DFT results

Task: estimate the HSE06 hybrid DFT result for Li substituting for In in InNbO4 (space group P2/c) (1 in 8).
Answer: calculated width of the largest electronic gap close to E_F 2.946 eV, calculated energy separation between the highest filled and lowest empty states 1.939 eV, total magnetization of the cell 2 Bohr magnetons and largest single-site spin moment (m_max) 0.819 Bohr magnetons

Task: estimate the HSE06 hybrid DFT result for SrAg2SiTe3Se (space group P1, No. 1).
Answer: calculated bandgap 0.7 eV

Q: What does DFT (PBEsol) give for a tantalum dopant on an yttrium site (next to 10 Ga and 3 Ni) in Y2RuNiGa4 intermetallic (space group Amm2, No. 38) (1 in every 8 substituted)?
A: The substitution energy E_sub is 1.8 eV.

Q: What does M06-SX give for an indium dopant on a gallium site (site 2 of 6) in Ga3P2As (space group P3m1, No. 156) (1 in every 24 substituted)?
A: The calculated width of the largest electronic gap close to E_F is 1.877 eV and the calculated energy separation between the highest filled and lowest empty states is 1.877 eV.